Simulation summary

We ran r2SCAN+D4 on the (110) surface of AgCu (space group P4/mmm) (8.2 Å film) and found that its work function is 4.37 eV.

We ran r2SCAN meta-GGA on the (010) surface of Cu₂HgSiSeTe₃ (space group Cm) (12.8 Å film) (remark: doubtful: the cells may differ in a second way, such as a distortion that only some of them made, so their differences needn't come from the stated change) and found that its ionization energy is 5.34 eV.

We ran r2SCAN meta-GGA on Ni substituting for Al (site 2 of 3) in Al4CO4 (space group Cmc21) (1 in 24) and found that its net spin moment of the cell is 3 μB and its largest spin moment on one atom is 1.845 μB.

When ordered NbMo₀.₅W₀.₅Se₄ (space group Pmm2) is calculated with rVV10, the density of states within about 0.4 eV of the Fermi level is 0.567 states/eV per atom, the shear modulus (Hill average) is 25.67 GPa, the Young's modulus (Hill average) is 65.38 GPa, the highest zone-centre vibration of the computed cell is 299.7 cm⁻¹, the energy of mixing from NbMoSe4 and NbWSe4 in the Pmma structure is -0.030 meV/atom and the Poisson's ratio (Hill average) is 0.273.

When the (110) surface of MgFe₄Rh₅ (space group P4/mmm) (6.3 Å film) is calculated with HSE03, the computed band gap is 0.00 eV.

We ran MACE-MPA-0 (machine-learned potential) on Cs₂Hg₃Sn₂S₈ (space group P1̄) (remark: doubtful: it relaxed to a cell whose proportions differ from the given one's by over 8%) and found that its bulk modulus is 10 GPa.

When a neutral vacant zinc site (Va_{Zn}) (site 1 of 8) in ordered ZnS₀.₃₇₅Te₀.₆₂₅ (space group Pm) (32-atom cell, from the pure elements) is calculated with HSE06 hybrid DFT (remark: doubtful: it includes the strain energy of another functional's geometry), the formation energy is 3.15 eV.

We ran HSE06 hybrid DFT on the (112̄0) surface of ordered Cd₀.₂Zn₀.₈S₀.₄Se₀.₆ (space group R3m) (4.0 Å film) and found that its mean distance to the nearest neighbour is 2.334 Å, its distance between the film's outermost nuclei is 2.468 Å and its shortest distance between two atoms is 2.257 Å.

When a neutral hydrogen interstitial (Hᵢ) in TiSiC₂ (space group P4̄m2) (32-atom cell, from the pure elements) is calculated with HSE06 hybrid DFT (remark: doubtful: it includes the strain energy of another functional's geometry), the formation energy is 0.94 eV.

We ran HSE12 on a (100) film of Rb2NiH4 (about 9 Å thick (on the ordered crystal's own axes), with Cl for the outermost H) and found that its computed band gap is 3.20 eV.

We ran rMS-RPBEl on arsenic on the tellurium site (As_{Te}) in HfTeH₂ (space group R3m) (1 in 16) and found that its computed widest gap near the Fermi level is 0.395 eV and its computed gap between filled and empty levels is 0.000 eV.

When a free-standing 2D crystal of ordered In₀.₇₅Ga₀.₂₅Se₀.₅S₀.₅ (space group Pm) (2 layers) is calculated with HSE06@PBE (remark: doubtful), the ionization energy is 6.38 eV.